Calculated properties

rev-vdW-DF2//r2SCAN+rVV10 run on HfCl4 adsorbed on a free monolayer of h-BN, coverage 0.74 per nm², intact (remark: not checked against measurements) finished: Ead (negative values indicate attraction to the surface) = -0.38 eV
HSE06-D3//r2SCAN+rVV10 run on N2O on an isolated monolayer of MoS2, coverage 0.72 per nm², intact (remark: not checked against measurements) finished: Ead (negative values indicate attraction to the surface) = -0.22 eV
r2SCAN+rVV10//rev-vdW-DF2 run on AlCl3 on Rh(211) (remark: the same calculation in rev-vdW-DF2 missed its lab check; some starts fell apart, so it may be short-lived; the slab's lower magnetic state isn't used) finished: adsorption energy, with more negative values meaning stronger binding = -3.55 eV, ΔEf (vs. Al(s), HCl(g), H2(g)) = -6.67 eV
HSE06-D3//r2SCAN+rVV10 run on Si2Cl6* on m-HfO2(001) fluorinated with 7.6 bridging F per nm², coverage 0.95 per nm², intact (remark: not checked against measurements; partly dissociated, with a bond stretched by over 18%; one of several forms of this termination; the surface is metastable, as it has a lower form) finished: Ead (negative values indicate attraction to the surface) = -2.26 eV